DFT results

According to r2SCAN+rVV10, the (101̄0) surface plane of Ce₃TiSb₅ in P6₃/mcm, no. 193 (terminated by Ce over Sb) has an outer atoms move out from slab middle (Ce) of -0.26 Å.
According to r2SCAN meta-GGA, the (101̄1) surface plane of 9R-barium ruthenate in R3̄m, no. 166 (terminated by half a layer of BaO over Ba) has an outer atoms move out from slab middle (O) of -0.25 Å and an outer atoms move out from slab middle (Ba) of -0.33 Å.
At the r2SCAN+U+rVV10 level, the (001) surface plane of rubidium tetrachlorocobaltate(II) in Pnma, no. 62 (terminated by Rb over 2 Cl, pattern: 2 of 2 that end so) shows an outer atoms move out from slab middle (Rb) of -0.08 Å.
At the r2SCAN+rVV10 level, the (110) surface plane of B1 thorium monoarsenide (terminated by half a layer of ThAs over ThAs) shows an outer atoms move out from slab middle (Th) of -0.31 Å and an outer atoms move out from slab middle (As) of 0.04 Å.